Calculated properties

[LDA] MgLiSn in F-43m, +2% uniaxial strain along [111]: density of states within about 0.2 eV of the Fermi level = 0.427 states/eV per atom, mean Fermi velocity = 8.398 10⁵ m/s, energy relative to the unstrained cell = 1.228 meV/atom, uniaxial stress, positive in tension = 0.912 GPa
[PBE] tetragonal C₂TaV in P4/mmm, no. 123: lattice constant a = 3.078 Å, lattice constant c = 4.333 Å, density = 10.35 g/cm³, mean distance to the nearest neighbour = 2.167 Å
[PBEsol] orthorhombic Al₅Cu₂IrRu in Pmm2, no. 25: magnetic moment = 0.07 μB/atom
[PBE] orthorhombic As₃In₇PSb₃ in Imm2, no. 44, -2% biaxial strain parallel to (001): longest distance from As to its first shell of neighbours = 2.690 Å, strain normal to the (001) plane = 2.115 %